Simulation summary

clean (0001) face of Al2O3 in the alpha phase, surface Al atom (bonded to 6 O; 1.0 Å below the surface's top heavy atom; one of 7 alike) by HSE06 ΔSCF on r²SCAN+rVV10 geometries (remark: its calibration, in a metal, may not carry over) => Al 2p3/2 core-electron binding energy (CEBE) relative to vacuum after calibration to a single measured line 78.06 eV